DFT results

HSE06 gives the (010) surface of Y2SSe2 (Immm) (8.4 Å film) a mean distance to the nearest neighbour of 2.747 Å, a distance between the film's outermost nuclei of 6.336 Å and a shortest distance between two atoms of 2.716 Å.